Q: What does HSE06 hybrid DFT give for N on O's site in amorphous In-Ga-Zn oxide (In:Ga:Zn = 1:3:2) (at an O site originally bonded to Ga at 1.87 Å, In at 2.07 Å, In at 2.07 Å, Fermi level at the conduction band minimum, against ½N2 and ½O2) (remark: a learned potential made the glass; not checked against measurements, and a related check on crystals missed; one site in one model)?
A: The formation energy (charge +1) is 6.56 eV and the formation energy (charge -1) is 4.00 eV.

Q: What does optB88-vdW//rev-vdW-DF2 give for CH3CHCC adsorbed on the Co/Si-terminated CoSi2(110) surface (remark: the same calculation in rev-vdW-DF2 missed its lab check)?
A: The formation energy (against CH4(g) and H2(g)) is 4.55 eV.

Task: estimate the HSE06 (relaxed in HSE06) result for F_O in amorphous In-Ga oxide (In:Ga = 1:5) (O site, d(O–Ga) = 1.82, 1.85 Å and d(O–In) = 2.13 Å in the pristine structure, EF = E_CBM, chemical potentials from ½F2 and ½O2) (remark: a learned potential made the glass; not checked against measurements; one site in one model; includes a lasting rearrangement of the glass).
Answer: formation energy (charge -1) 0.97 eV

Q: What does DD-PBE0 give for O_i defect in amorphous In-Ga-Zn oxide, cation ratio In:Ga:Zn = 4:1:1 (site that forms a peroxide in charge state 0, with O–In bond lengths of 2.10 and 2.37 Å for one O and 2.23 and 2.28 Å for the other, EF at the CBM, referenced to ½O2) (remark: a learned potential made the glass; not checked against measurements, and a related check on crystals missed; one site in one model)?
A: The formation energy (charge 0) is 0.58 eV and the formation energy (charge -2) is -1.94 eV.